First-principles data

Crystal, Symmetry, Case, Functional, DOS within ~0.4 eV of EF [states/eV per atom]
PtPd6Ag, P4/mmm, -, DFT (PBEsol), 1.482
iron dinitride (FeN₂), "Pnnm, No. 58", -, HSE06 hybrid DFT, 0.166
YbSi₃, "I4/mmm, No. 139", "neutral boron interstitial defect, 64-atom supercell", DFT-LDA, 0.344
ordered ScP₀.₅As₀.₅, "R3̄m, No. 166", "antimony on the phosphorus site, 1-in-13 replacement", rev-vdW-DF2, 0.158
HfTi₂Si₂, "P4/mbm, No. 127", -, r2SCAN meta-GGA, 0.665
MoAl₅, "R3̄c, No. 167", "bismuth on the aluminum site (next to 10 Al and 2 Mo), dopant: Bi, 10%", r2SCAN meta-GGA, 0.392
Ca₃Pt₆B₂Si, "C2/m, No. 12", "neutral interstitial boron, 36-atom supercell", N12, 0.342
La₅SiTe₄, "I4/m, No. 87", -, DFT (PBEsol), 0.555